According to PBEsol, Cd3Ga3Ge2Pt in P-62m (under 9 GPa) has a theoretical bandgap energy of 0.0 eV.